When Ga3AlPAs3 [Amm2] (+0.75% biaxial strain in the (001) plane) is calculated with PBEsol, the cell volume per atom is 22.2 A^3/atom. We ran r2SCAN+D3(BJ)+SOC on Zr2Ir [I4/mmm] and found that its cell volume per atom is 19.0 A^3/atom. When Sn4Si3C [P3m1] (+1.5% biaxial strain in the (0001) plane) is calculated with r2SCAN, the cell volume per atom is 25.0 A^3/atom. We ran MACE-MPA-0 (machine-learned potential) on ordered Hf$_{0.5}$Zr$_{0.5}$MoGe [I4mm, tetragonal] and found that its cell volume per atom is 17.6 A^3/atom.